Within r²SCAN, IrNb6Ru in Pm-3, No. 200 is found to have a density of states at the Fermi energy including spin-orbit interaction of 0.52 per eV per atom and a cohesive energy per atom with spin-orbit coupling (SOC) of 6.70 eV atom⁻¹.